Pd2SnSi (Pmn21) / PET-MAD-S 1.6 (machine-learned potential) / volume: 17.1 Å³/atom
NaPb3 (P4/mmm), -1.5% biaxial strain in the (110) plane / r²SCAN / calculated band gap: 0.00 eV [experimental value: unstrained NaPb3 (cubic, Pm-3m): band gap 0 eV (a metal, no gap)]
hexagonal GaAl<sub>5</sub>N<sub>6</sub> (P-6m2) / PET-OMat-S (machine-learned potential) / shear modulus (Hill average): 108.8 GPa / Young's modulus (Hill average): 273.3 GPa / elastic constant C11: 343.4 GPa / elastic constant C12: 176.6 GPa / elastic constant C13: 123.0 GPa / elastic constant C33: 217.1 GPa
monoclinic GeSi<sub>2</sub>N<sub>4</sub> (Cc) / HSE06@PBE / calculated band gap: 4.96 eV
tetragonal NaLiO (I4/mmm) / PBEsol / calculated smallest direct gap: 1.919 eV
hexagonal WMo<sub>3</sub>N<sub>4</sub> (P6<sub>3</sub>mc), at 2.5 GPa / PBEsol / volume: 9.8 Å³/atom
rhombohedral LiFeC<sub>2</sub>O<sub>6</sub> (R32), +1.5% [0001] uniaxial strain / PBE / mean transverse strain: -0.124 %
monoclinic NiPd<sub>3</sub>Ge<sub>4</sub> (Pm), -1.2% biaxial strain parallel to (001) / PBEsol / longest distance from Pd to its first shell of neighbours: 2.933 Å / strain normal to the (001) plane: 1.432 %
hexagonal Ta<sub>3</sub>Al<sub>3</sub>C<sub>5</sub> (P6<sub>3</sub>/mmc) / PBE / density of states within about 0.4 eV of the Fermi level: 0.259 states/eV per atom
cubic Sn<sub>2</sub>ZrPbO<sub>6</sub> (Fm-3m) / PBEsol / electron effective mass: 0.25 m_e
C, nanosheet, in-plane uniaxial ε = +2.4%, ⊥ shortest lattice translation / PET-OMAD-S (machine-learned potential) (remark: without LO-TO splitting) / highest zone-center phonon: 1536 cm-1
trigonal ZrSSe (P3m1), keeping the SnSSe lattice / GW (G0W0@PBE) / calculated smallest direct gap: 2.011 eV